DFT results

compound  case  functional  remark  result
RuH2* + H* -> RuH* + H2* on Ru (0001)  -  optB88-vdW//rev-vdW-DF2  the same calculation in rev-vdW-DF2 missed its lab check  activation energy Ea (reference: reactants adsorbed separately) 1.00 eV
bare TiN(100)  MoCl5 adsorbed on a full inhibitor layer of pivalic acid (bound by tBuCOOH → C5H9O2* + ½ H2; 3.9 per nm²), less one molecule per cell,, 1.78 nm² cell  r2SCAN+rVV10  not checked against measurements; the adsorbed precursor is ionized, so this holds only at about one per cell  molecular adsorption energy (negative if bound) -1.76 eV
methylated amorphous SiO2 with 2.8 × 10¹⁴ Si-CH3/cm² and 1.4 × 10¹⁴ OH/cm² (SiOCH model)  bis(dimethylamino)dimethylsilane adsorbed, 1.45 nm² supercell  HSE06-D3(BJ)//r2SCAN+rVV10  not checked against measurements; one patch of a glass that a learned potential made; the slab may have a lower form  molecular adsorption energy (negative if bound) -0.95 eV
gas-phase dissociation CF3CH=CF2⁺ → CF3CCF2⁺ (rearranged) + H  parent molecule: 1,1,3,3,3-pentafluoropropene  ωB97M-V//ωB97X-D3(BJ)  not checked against measurements  E_diss at 0 K 2.13 eV
clean (-111) facet of m-ZrO2  ligand transfer O* + NbCl5 → O-NbCl4* + Cl*, which hands Cl to a top Zr atom (originally bonded to 6 O), 1.33 nm² surface cell  ωB97M-V//r2SCAN+rVV10  not checked against measurements  adsorption energy of the reactant in the initial state, negative when bound -3.63 eV; product energy with respect to the separated reactants -4.00 eV
bimolecular gas-phase exchange NbI5 + Zn(C2H5)2 → Nb(C2H5)I4 + Zn(C2H5)I  -  ωB97M-V//ωB97X-D3(BJ)  not checked against measurements  enthalpy of reaction at 298 K -81.4 kJ/mol; reaction Gibbs energy ΔrG at 100 °C and 1 bar -82.2 kJ/mol; reaction Gibbs energy ΔrG at 200 °C and 1 bar -82.8 kJ/mol; reaction Gibbs energy ΔrG at 300 °C and 1 bar -83.5 kJ/mol; reaction Gibbs energy ΔrG at 400 °C and 1 bar -84.2 kJ/mol
wurtzite gallium nitride  substitutional lanthanum impurity at the gallium site  DFT (r2SCAN)  -  Bader charge on La for defect charge state q = +1 1.86 e; Bader charge on La for defect charge state q = 0 1.83 e
B2H6 adsorbate on a clean TiSi2(001) substrate (C54 phase)  adsorbed as the whole molecule, 0.64 per square nanometre  r2SCAN+rVV10  the thin slab distorts; the surface is metastable, as it has a lower form; at best metastable, as a reacted form is lower in r2SCAN+rVV10  min. d(B–Ti), adsorbate B to surface Ti 2.37 angstrom; min. d(H–Ti), adsorbate H to surface Ti 2.07 angstrom; largest change in B–H bond distance upon adsorption 0.023 angstrom
the gas-phase reaction HfEtCl3 → HfEtCl2 + Cl  -  PBE0-D3(BJ)  not checked against measurements  bond dissociation energy at 298 K (as an enthalpy) 520.7 kJ/mol; ΔS_rxn at 298 K and 1 bar 145 J/(mol K)
the gas-phase dissociative ionization e⁻ + HfMe4 → HfMe3⁺ + CH3 + 2 e⁻  -  ωB97M-V//ωB97X-D3(BJ)  not checked against measurements  thermochemical reaction threshold ΔE(0 K) 9.77 eV
otherwise H-terminated Ge(110)  band of the torsion of SiH bonded to Ge (mixed with the bend of H bonded to Ge and Si; one mode per cell) at the reacting site after the step SiH3* → SiH* + H2(g) (at two bonded surface atoms (Ge-SiH3 and Ge-H)), cell area 1.4 nm²  DFT-PBEsol  the product may have lower forms  harmonic vibrational wavenumber ν̃ 413 cm^-1
electron-impact fragmentation of ZrF4(C2H4) gas into the cation ZrF3(C2H4)⁺ and the atomic anion F⁻  -  ωB97M-V//ωB97X-D3(BJ)  not checked against measurements  thermochemical reaction threshold ΔE(0 K) 9.75 eV